First-principles data

| Formula | Symmetry | System | Theory | Result |
|---|---|---|---|---|
| GdCo₄B₄ | P4₂/n | - | r2SCAN meta-GGA | K0 226 GPa |
| Ba₂HgAs₂ | Pmmn | gap: HSE06, wavelength: 1310, thickness: 500 | r2SCAN meta-GGA | calculated Kane parameter Ep for the transition across the lowest direct bandgap 0.00 eV |
| Al₂WO₆ | P3̄1m | - | derived from G0W0 from r2SCAN | calculated G0W0 band gap 4.14 eV |
| CsSiBr₃ | P2₁/m | - | HSE06 hybrid DFT | calculated minimum direct energy gap 4.01 eV |